Computed values

formula	case	method	remark	result
amorphous InGaZnO4	Ga atom (bonded to 4 O; 2.24 Å from the defect) at an O vacancy holding one H (charge +1; as H on metal; the missing O was bonded to 2 Ga and 1 Zn; nearest metals Zn at 2.2 Å, Ga at 2.2 Å, Ga at 2.4 Å, Zn at 2.8 Å and Ga at 3.2 Å)	LAK on r²SCAN geometries	such values missed their lab check; a learned potential made the glass	quadrupole coupling C_Q of ⁷¹Ga -21.3 MHz
amorphous In-Ga-Zn oxide (In:Ga:Zn = 4:2:3)	Ga atom (bonded to 4 O; 3.74 Å from the defect) at an O vacancy (charge +2; the missing O was bonded to 1 In, 1 Ga and 1 Zn; nearest metals Zn at 2.0 Å, Ga at 2.5 Å, In at 2.5 Å, Zn at 3.2 Å and Ga at 3.6 Å)	DFT (r2SCAN)	such values missed their lab check; a learned potential made the glass	quadrupole coupling C_Q of ⁷¹Ga -11.0 MHz; field-gradient asymmetry η 0.66
amorphous In-Ga-Zn-O (In:Ga:Zn = 1:3:2)	Ga atom (neighbours O at 1.86, 1.93, 1.96 and 2.06 Å; H at 1.76 and 2.15 Å; nearest metal Zn at 2.86 Å; 1.76 Å from the defect) at an O vacancy holding two H (charge 0; as two H on metals; the missing O was bonded to 2 In and 1 Ga; nearest metals In at 1.8 Å, Ga at 1.8 Å, In at 2.3 Å, Ga at 3.1 Å and Ga at 3.2 Å)	HSE06 on r²SCAN geometries	such values missed their lab check; a learned potential made the glass	quadrupole coupling C_Q of ⁷¹Ga -8.5 MHz; field-gradient asymmetry η 0.46
amorphous In-Ga-Zn-O (In:Ga:Zn = 1:1:2)	Ga atom (bonded to 4 O at 1.82 to 1.88 Å), pristine structure from quench run 4	LAK on r²SCAN geometries	such values missed their lab check; a learned potential made the glass	quadrupole coupling C_Q of ⁷¹Ga -14.3 MHz
amorphous In-Ga-Zn oxide (In:Ga:Zn = 2:3:1)	Ga atom (bonded to 5 O at 1.90 to 2.02 Å), defect-free, quenched sample 2	LAK on r²SCAN geometries	such values missed their lab check; a learned potential made the glass	quadrupole coupling C_Q of ⁷¹Ga 16.0 MHz
amorphous In-Ga mixed oxide with a molar In-to-Ga ratio of 1:2	Ga atom (bonded to 4 O; to 5 O without the defect; 3.48 Å from the defect) at an O vacancy (charge +2; the missing O was bonded to 1 In and 2 Ga; nearest metals Ga at 1.8 Å, Ga at 2.2 Å, In at 2.7 Å, Ga at 3.5 Å and Ga at 3.5 Å)	HSE06 on r²SCAN geometries	such values missed their lab check; a learned potential made the glass; includes a lasting rearrangement of the glass; the sign means little, as η is near 1	quadrupole coupling C_Q of ⁷¹Ga -31.7 MHz
amorphous In-Ga oxide (In:Ga = 3:1)	Ga atom (bonded to 4 O at 1.81 to 1.88 Å), defect-free, quenched sample 3	HSE06 on r²SCAN geometries	such values missed their lab check; a learned potential made the glass	quadrupole coupling C_Q of ⁷¹Ga 20.7 MHz
amorphous Ga-Zn mixed oxide with a molar Ga-to-Zn ratio of 2:1	Ga atom (bonded to 4 O; 3.94 Å from the defect) at an O vacancy holding one H (charge +1; as H on metal; the missing O was bonded to 3 Ga; nearest metals Ga at 1.8 Å, Ga at 2.0 Å, Ga at 2.3 Å, Ga at 3.3 Å and Zn at 3.4 Å)	DFT (r2SCAN)	such values missed their lab check; a learned potential made the glass	quadrupole coupling C_Q of ⁷¹Ga 11.6 MHz; field-gradient asymmetry η 0.36
amorphous In-Ga-Zn-O (In:Ga:Zn = 2:2:1)	Ga atom (bonded to 4 O; 2.69 Å from the defect) at interstitial H (charge -1; as H on metal; nearest metals In at 1.8 Å, Ga at 2.7 Å, In at 2.9 Å, Ga at 3.3 Å and Ga at 3.7 Å)	LAK on r²SCAN geometries	such values missed their lab check; a learned potential made the glass; usually not the lowest form at this charge; includes a lasting rearrangement of the glass	quadrupole coupling C_Q of ⁷¹Ga 16.1 MHz
amorphous In-Ga-Zn-O (In:Ga:Zn = 2:1:1)	Ga atom (bonded to 4 O; 3.79 Å from the defect) at interstitial H (charge -1; as a hydroxyl; nearest metals In at 2.5 Å, Zn at 2.6 Å, Ga at 2.6 Å, In at 2.6 Å and In at 3.0 Å)	LAK on r²SCAN geometries	such values missed their lab check; a learned potential made the glass; it may ionize in a larger cell; metals trap two of the electrons, and in HSE06 such forms are almost never as stable as charge +1; includes a lasting rearrangement of the glass	quadrupole coupling C_Q of ⁷¹Ga 7.7 MHz
amorphous Ga-Zn mixed oxide with a molar Ga-to-Zn ratio of 5:1	Ga atom (bonded to 5 O; 3.07 Å from the defect) at interstitial H (charge +1; as a hydroxyl; nearest metals Ga at 2.5 Å, Ga at 2.5 Å, Zn at 2.6 Å, Zn at 2.9 Å and Ga at 3.1 Å)	LAK on r²SCAN geometries	such values missed their lab check; a learned potential made the glass	quadrupole coupling C_Q of ⁷¹Ga -17.3 MHz
amorphous In-Ga-Zn-O (In:Ga:Zn = 3:2:1)	Ga atom (bonded to 4 O at 1.82 to 1.89 Å), pristine structure from quench run 1	HSE06 on r²SCAN geometries	such values missed their lab check; a learned potential made the glass	quadrupole coupling C_Q of ⁷¹Ga -12.0 MHz
amorphous In-Ga-Zn oxide (In:Ga:Zn = 5:1:3)	Ga atom (bonded to 4 O; 3.06 Å from the defect) at interstitial H (charge -1; as H on metal; nearest metals Zn at 1.7 Å, Ga at 1.7 Å, Zn at 2.8 Å, Zn at 2.9 Å and Ga at 3.1 Å)	DFT (r2SCAN)	such values missed their lab check; a learned potential made the glass; usually not the lowest form at this charge; includes a lasting rearrangement of the glass	quadrupole coupling C_Q of ⁷¹Ga -10.0 MHz; field-gradient asymmetry η 0.82
amorphous form of Ga₂O₃	Ga atom (bonded to 4 O at 1.86 to 1.90 Å) (the higher in coupling of 2 such), pristine structure from quench run 3	r²SCAN with semicore states	such values missed their lab check; a learned potential made the glass	quadrupole coupling C_Q of ⁷¹Ga 19.7 MHz
amorphous In-Ga oxide (In:Ga = 1:5)	Ga atom (bonded to 5 O at 1.81 to 2.09 Å), defect-free, quenched sample 2	r²SCAN with semicore states	such values missed their lab check; a learned potential made the glass	quadrupole coupling C_Q of ⁷¹Ga -27.4 MHz
amorphous In-Ga-Zn-O (In:Ga:Zn = 3:1:2)	Ga atom (bonded to 4 O; 3.70 Å from the defect) at an O vacancy holding one H (charge +1; as H on metal; the missing O was bonded to 3 In and 1 Zn; nearest metals Zn at 1.8 Å, In at 2.1 Å, In at 2.5 Å, In at 2.6 Å and Zn at 3.6 Å)	DFT (r2SCAN)	such values missed their lab check; a learned potential made the glass	quadrupole coupling C_Q of ⁷¹Ga 12.2 MHz; field-gradient asymmetry η 0.69
amorphous In-Ga-Zn-O (In:Ga:Zn = 1:3:6)	Ga atom (bonded to 4 O; 3.59 Å from the defect) at an O vacancy holding one H (charge +1; as H on metal; the missing O was bonded to 1 Ga and 3 Zn; nearest metals Ga at 1.7 Å, Zn at 2.1 Å, Zn at 2.4 Å, Zn at 2.8 Å and Zn at 3.3 Å)	HSE06 on r²SCAN geometries	such values missed their lab check; a learned potential made the glass	quadrupole coupling C_Q of ⁷¹Ga -15.0 MHz
amorphous In-Ga-Zn-O (In:Ga:Zn = 1:2:1)	Ga atom (bonded to 5 O; 2.95 Å from the defect) at interstitial H (charge -1; as a hydroxyl; nearest metals Ga at 2.4 Å, In at 2.5 Å, Ga at 2.8 Å, Ga at 2.9 Å and In at 3.0 Å)	DFT (r2SCAN)	such values missed their lab check; a learned potential made the glass; it may ionize in a larger cell; metals trap two of the electrons, and in HSE06 such forms are almost never as stable as charge +1; includes a lasting rearrangement of the glass	quadrupole coupling C_Q of ⁷¹Ga -15.6 MHz; field-gradient asymmetry η 0.64
amorphous Ga-Zn mixed oxide with a molar Ga-to-Zn ratio of 1:1	Ga atom (bonded to 4 O; 3.86 Å from the defect) at interstitial H (charge -1; as a hydroxyl; nearest metals Ga at 2.4 Å, Zn at 2.4 Å, Zn at 2.7 Å, Zn at 3.1 Å and Zn at 3.2 Å)	LAK on r²SCAN geometries	such values missed their lab check; a learned potential made the glass; metals trap two of the electrons, and in HSE06 such forms are almost never as stable as charge +1; includes a lasting rearrangement of the glass	quadrupole coupling C_Q of ⁷¹Ga 13.1 MHz
amorphous In-Ga mixed oxide with a molar In-to-Ga ratio of 2:1	Ga atom (bonded to 5 O; 3.04 Å from the defect) at an O vacancy holding two H (charge +2; as one H on metal and a hydroxyl; the missing O was bonded to 4 In; nearest metals In at 2.1 Å, In at 2.2 Å, In at 2.3 Å, In at 2.6 Å and In at 3.6 Å)	HSE06 on r²SCAN geometries	such values missed their lab check; a learned potential made the glass	quadrupole coupling C_Q of ⁷¹Ga 13.9 MHz